According to GGA-PBE, sodium hexafluoroantimonate (NaSbF₆) (R3̄, #148) has a density of 2.94 g/cc, an energy relative to competing phases of -191 meV atom⁻¹ and an atomisation energy per atom of 3.84 eV/atom. According to r2SCAN+rVV10, HgIn2SiTe4 (I-42m) has a density of 6.58 g/cc, an energy relative to competing phases of 168 meV atom⁻¹ and an atomisation energy per atom of 2.77 eV/atom. At the r²SCAN level, tungsten digermanide (WGe₂) (I4/mmm, #139) shows a V/N of 15.1 Å^3/atom. According to r²SCAN, Na2Pb3 (P4132) (no spin) has a formation energy from the elements of -0.16 eV/atom. At the HSE06 level, LaGaOSe₂ (Pca2₁, #29) shows a calculated energy band gap of 2.61 eV. According to r²SCAN, EuIrSn₂ (Cmcm, #63) has a V/N of 23.1 Å^3/atom. According to r2SCAN+D4, Cl₂·2H₂O (Cm, #8) has a V/N of 15.0 Å^3/atom. At the GGA-PBEsol level, Li4BaCdTe4 (I-4m2) shows a magnetization M of 0.00 μ_B/atom.